Simulation summary

rhombohedral CdZnAl4O8 (R3m) by LDA (VWN) -> calculated band gap 2.41 eV
Si4C3Ge (P-43m), +1% biaxial strain in the (001) plane, other dimensions held by HSE06 -> calculated band gap 0.00 eV
cubic CuSn2 (Fm-3m) by rSCAN -> calculated band gap 0.00 eV
orthorhombic AlBSb2 (Pmn21) by M06-2X -> calculated band gap 2.46 eV
monoclinic Mn2F3I (Cm) by HSE06+D3 (remark: not the ground state) -> calculated band gap 4.11 eV
BeZn2S3 (Imm2) by HSE06 -> calculated band gap 4.05 eV
orthorhombic indium niobate (InNbO4) (Pnc2) by HSE06 -> calculated band gap 4.89 eV
trigonal HgZn3S3Te (P3m1) by HSE06 (remark: doubtful: the run may have ended in a false, metastable or unconverged electronic or spin state) -> calculated band gap 0.34 eV
rhombohedral ordered Sc0.5Al0.5N (R3m), (0001) biaxial strain, ε_∥ = +3%, ε_⊥ = 0 by LDA -> calculated band gap 2.87 eV
Pb2AlNbO6 (Fm-3m), on the lattice of Ba2AlNbO6 by SOGGA -> calculated band gap 2.52 eV
monoclinic Pb2CdSe3 (C2/m) by HISS -> calculated band gap 0.97 eV
Ta2VB4 (Immm) by LDA -> calculated band gap 0.00 eV
monoclinic V3S3SeTe2 (Cm), in the Mo3S3SeTe2 lattice by PBEsol+DMFT -> calculated band gap 0.00 eV
tetragonal MgCu2GeTe4 (I-42m) by HSE06 -> calculated band gap 0.86 eV
trigonal PdAuNiSn2 (P3m1) by r2SCAN -> calculated band gap 0.00 eV
cubic LiTiRhGe (F-43m) by revPBE0 -> calculated band gap 2.60 eV